a 4-atom Nb cluster on θ-TaN(0001), with a full layer of NH in the places of the next N; DFT-PBEsol (remark: an idealized termination; the same calculation in r2SCAN+rVV10 missed its lab check; reactions weren't searched for, so a lower one may exist); ΔE (surface-bond-breaking vs lowest-energy intact configuration) -6.72 eV
a 6-atom Nb cluster on α-cristobalite SiO2(101) with 4.9 single silanols per nm²; r2SCAN+rVV10 (remark: this method missed its lab check; reactions weren't searched for, so a lower one may exist); ΔE (surface-bond-breaking vs lowest-energy intact configuration) -4.77 eV
Fe cluster of 4 atoms on β-Si<sub>3</sub>N<sub>4</sub>(10-10) carrying 4.5 NH<sub>2</sub>/nm² and 4.5 NH/nm²; r2SCAN+rVV10 (remark: this method missed its lab check; reactions weren't searched for, so a lower one may exist); ΔE (surface-bond-breaking vs lowest-energy intact configuration) -1.15 eV
Fe_3 cluster supported on a WS<sub>2</sub> monolayer; r2SCAN+rVV10 (remark: this method missed its lab check; reactions weren't searched for, so a lower one may exist); ΔE (surface-bond-breaking vs lowest-energy intact configuration) -2.90 eV
cluster of 5 copper atoms on the (100) face of silicon (2×1 reconstruction), with one NH<sub>2</sub> and one H coadsorbed on every dimer and all NH<sub>2</sub> lined up on one side of the row; r2SCAN+rVV10 (remark: this method missed its lab check; reactions weren't searched for, so a lower one may exist); ΔE (surface-bond-breaking vs lowest-energy intact configuration) -0.91 eV
Re_3 cluster on the clean wurtzite ZnO(10-10) surface; r2SCAN+rVV10 (remark: this method missed its lab check; reactions weren't searched for, so a lower one may exist); ΔE (surface-bond-breaking vs lowest-energy intact configuration) -2.87 eV
a 5-atom Pd cluster on Al(111); r2SCAN+rVV10 (remark: this method missed its lab check; reactions weren't searched for, so a lower one may exist); ΔE (surface-bond-breaking vs lowest-energy intact configuration) -1.16 eV